First-principles data

* C₁₇H₁₈BrO₂P (space group P1̄): r2SCAN+rVV10 average volume per atom 9.7 Å^3/atom
* Ga₈PtY₂ (space group P4/mmm): r2SCAN average volume per atom 18.7 Å^3/atom